Calculated properties

crystal & space group & system & theory & remark & result \\
\hline
monoclinic indium gallium zinc oxide (InGaZnO4) & P2/m, #10 & interstitial germanium atom (Ge_i), ordered cations, minimum-energy point on the diffusion path & GGA-PBEsol & a rival form or path lies close; not checked against measurements & relaxation volume of the defect with charge +2, electron chemical potential at the VBM 28.9 Å3; trace of the relaxation volume tensor for q = +2, EF at the CBM 35.5 Å3 \\
4H-SiC & P63mc & B on C's site next to B on Si's site, in its lowest form at each charge & r²SCAN & the pair may not be bound; not checked against measurements & relaxation volume of the defect with charge -2, electron chemical potential at the VBM -0.8 Å3; trace of the relaxation volume tensor for q = -2, EF at the CBM -1.5 Å3; dΔE_f/dε for (001) in-plane biaxial strain (positive in tension), q = -2, εF = 0 at the VBM 87 meV/%; minimum ∂E_form/∂ε over orientations, uniaxial tension along [100] with lateral relaxation, charge state -2, Fermi level at Ev 33 meV/%; strain coefficient of the formation energy (tension positive) for uniaxial loading along [100] with free lateral relaxation, most positive over orientations, charge -2, Fermi level at EV 37 meV/% \\
Ag & - & substitutional cadmium atom (Cd_Ag) & r²SCAN & the same calculation in PBEsol missed its lab check & V_rel 2.5 Å3; slope of the defect formation energy versus biaxial strain in the (111) plane (tensile positive) -18 meV/%; strain derivative of the defect formation energy under uniaxial tension along [100] -2 meV/% \\
wurtzite AlN & P63mc & O on N's site next to Si on Al's site, in its lowest form at each charge & DD-r2SCAN & the pair may not be bound; not checked against measurements & relaxation volume of the defect with charge +2, electron chemical potential at the VBM -3.0 Å3; trace of the relaxation volume tensor for q = +2, EF at the CBM 11.1 Å3; dΔE_f/dε for (001) in-plane biaxial strain (positive in tension), q = +2, εF = 0 at the VBM 264 meV/%; dE_f/dε (uniaxial stress ∥ [100], tensile ε > 0, q = +2, EF = E_VBM) 94 meV/% \\